DFT results

r2SCAN meta-GGA predicts that tetragonal Cu₂GaZn₃ (P4̄m2, no. 115) (on the lattice of Cu2GaAl3) has a ρλ along the c-axis of 7.871 10⁻¹⁶ Ω m².

DFT (PBEsol) predicts that HfZr3P2 (I4mm) (on the lattice of HfTi3P2) has a ρλ along the c-axis of 12.88 10⁻¹⁶ Ω m².

r2SCAN meta-GGA predicts that tetragonal SrAuGa₃ (I4mm, no. 107) (on the lattice of SrNiGa3) has a ρλ along the c-axis of 16.65 10⁻¹⁶ Ω m².

r2SCAN meta-GGA predicts that tetragonal ScSbTe (P4/nmm, no. 129) has a ρλ along the c-axis of 106.2 10⁻¹⁶ Ω m².

r2SCAN meta-GGA gives rhombohedral BaCuGe₂ (R3̄m, no. 166) a ρλ along the c-axis of 27.65 10⁻¹⁶ Ω m².

r2SCAN meta-GGA predicts that rhombohedral Ca₂CuZn₃ (R3̄m, no. 166) has a ρλ along the c-axis of 13.80 10⁻¹⁶ Ω m².

r2SCAN meta-GGA gives tetragonal Ru₂Ga₃ (I4/mmm, no. 139) a ρλ along the c-axis of 20.65 10⁻¹⁶ Ω m².

r2SCAN meta-GGA predicts that trigonal Cu₂Ga₂Ge (P3̄m1, no. 164) (on the lattice of Rh2Ga2Ge) has a ρλ along the c-axis of 9.264 10⁻¹⁶ Ω m².

DFT (PBEsol) predicts that YZrIn (P63/mmc) (on the lattice of ScZrIn) has a ρλ along the c-axis of 6.346 10⁻¹⁶ Ω m².

r2SCAN meta-GGA gives tetragonal LaCo₂B₂ (I4/mmm, no. 139) (-1% biaxial strain in the (001) plane) a ρλ along the c-axis of 11.85 10⁻¹⁶ Ω m², a strain-induced change in total energy of 2.773 meV/atom and a direction-averaged in-plane stress σip (positive for tension) of -3.358 GPa.

DFT (PBEsol) gives tetragonal RuNiAgAl₂ (I4mm, no. 107) (+2.25% biaxial strain in the (001) plane) a ρλ along the c-axis of 15.96 10⁻¹⁶ Ω m², a strain-induced change in total energy of 9.884 meV/atom and a direction-averaged in-plane stress σip (positive for tension) of 5.171 GPa.

r2SCAN meta-GGA gives PtB (I4/mmm) a ρλ along the c-axis of 58.59 10⁻¹⁶ Ω m².

r2SCAN meta-GGA gives tetragonal Mg₄CuGa (I422, no. 97) a ρλ along the c-axis of 12.34 10⁻¹⁶ Ω m².

DFT (PBEsol) predicts that tetragonal CaZn₂Al₂ (I4/mmm, no. 139) has a ρλ along the c-axis of 12.07 10⁻¹⁶ Ω m².

r2SCAN meta-GGA predicts that tetragonal TaAgGa (P4/nmm, no. 129) (on the lattice of VAgGa) has a ρλ along the c-axis of 39.45 10⁻¹⁶ Ω m².

r2SCAN meta-GGA gives RuPt2AuAl2 (P-4m2) a ρλ along the c-axis of 45.94 10⁻¹⁶ Ω m².

r2SCAN meta-GGA gives rhombohedral HfAs (R3m, no. 160) a ρλ along the c-axis of 89.62 10⁻¹⁶ Ω m².

r2SCAN meta-GGA gives tetragonal Ti₂NbZn₃ (P4/mmm, no. 123) a ρλ along the c-axis of 22.84 10⁻¹⁶ Ω m².

r2SCAN meta-GGA predicts that tetragonal Sc₂PtAg (P4/mmm, no. 123) has a ρλ along the c-axis of 8.804 10⁻¹⁶ Ω m².

DFT (PBEsol) predicts that TiPtCu (P4/nmm) (on the lattice of TiPtAu) has a ρλ along the c-axis of 24.00 10⁻¹⁶ Ω m².

DFT (PBEsol) predicts that tetragonal ZrNbAs (P4/nmm, no. 129) has a ρλ along the c-axis of 17.86 10⁻¹⁶ Ω m².

DFT (PBEsol) predicts that tetragonal CaCuSn (P4/nmm, no. 129) has a ρλ along the c-axis of 51.90 10⁻¹⁶ Ω m².

r2SCAN meta-GGA gives rhombohedral BaPd₂Si (R3̄m, no. 166) (on the lattice of BaPd2Ga) a ρλ along the c-axis of 133.7 10⁻¹⁶ Ω m².

DFT (PBEsol) gives tetragonal CaTaIr₂Al (I4̄m2, no. 119) (on the lattice of CaZrIr2Al) a ρλ along the c-axis of 13.40 10⁻¹⁶ Ω m².